First-principles data

* calcium and zirconium co-doped zinc blende GaN, 25 at.% Ca and 25 at.% Zr on the cation sublattice, 0 GPa, Ga24Ca12Zr12N48 quasirandom supercell, single configuration: r²SCAN (remark: not checked against measurements) total energy difference with respect to the wurtzite phase 109.5 meV per formula unit
* zinc blende GaN with Ca on 4.17% of the cation sites and Si on 4.17% of the cation sites, stress-free, one quasi-random Ga44Ca2Si2N48 cell: r²SCAN+rVV10 (remark: not checked against measurements) total energy difference with respect to the wurtzite phase 28.4 meV per formula unit
* cubic (zinc blende) GaN with 8.33% cation substitution by Mg and 8.33% anion substitution by O, 0 GPa, Ga44Mg4N44O4 quasirandom supercell, single configuration: r²SCAN (remark: not checked against measurements) total energy difference with respect to the wurtzite phase 8.8 meV per formula unit
* rock salt GaN with Sc on 41.7% of the cation sites, stress-free, one quasi-random Ga28Sc20N48 cell: r²SCAN (remark: the same calculation in r2SCAN+rVV10 missed its lab check) total energy difference with respect to the wurtzite phase 315.0 meV per formula unit
* sphalerite-structure AlN:La (8.33 at.% of cations), 0 GPa, Al44La4N48 quasirandom supercell, single configuration: r²SCAN (remark: not checked against measurements) total energy difference with respect to the wurtzite phase 53.9 meV per formula unit
* Al0.83Sc0.17N in the NaCl (B1) structure containing 4.17% lanthanum on the metal sites, 0 GPa, Al38Sc8La2N48 quasirandom supercell, single configuration: r²SCAN+rVV10 (remark: this method missed its lab check) total energy difference with respect to the wurtzite phase 331.9 meV per formula unit
* B-alloyed AlN in the layered hexagonal phase (layers held flat, 8.33% B on cation sites, ordered in full columns along c), relaxed lattice, Al44B4N48 simulation cell: LDA (remark: not checked against measurements) total energy difference with respect to the wurtzite phase 286.2 meV per formula unit
* cubic rocksalt (B1) GaN doped with hafnium on 18.8% of the cation sites, charge-balanced by vacancies on 6.25% of the cation sites, 0 GPa, Ga36Hf9N48 quasirandom supercell, single configuration: r²SCAN+rVV10 (remark: this method missed its lab check) total energy difference with respect to the wurtzite phase 418.4 meV per formula unit
* zinc and tantalum co-doped zinc blende AlN, 25 at.% Zn and 12.5 at.% Ta on the cation sublattice, 0 GPa, Al30Zn12Ta6N48 quasirandom supercell, single configuration: GGA-PBEsol (remark: not checked against measurements) total energy difference with respect to the wurtzite phase 57.0 meV per formula unit
* Mg+Si co-substituted rocksalt AlN (cation-site fractions: 16.7% Mg, 16.7% Si), 0 GPa, Al32Mg8Si8N48 quasirandom supercell, single configuration: r²SCAN+rVV10 (remark: this method missed its lab check) total energy difference with respect to the wurtzite phase 319.4 meV per formula unit
* layered hexagonal (held flat) AlN with Mg on 16.7% of the cation sites and Ti on 16.7% of the cation sites, stress-free, one quasi-random Al32Mg8Ti8N48 cell: r²SCAN (remark: not checked against measurements) total energy difference with respect to the wurtzite phase 84.5 meV per formula unit
* sphalerite-structure ZnO:Cd (25 at.% of cations), 0 GPa, Zn36Cd12O48 quasirandom supercell, single configuration: LDA (remark: not checked against measurements) total energy difference with respect to the wurtzite phase 17.4 meV per formula unit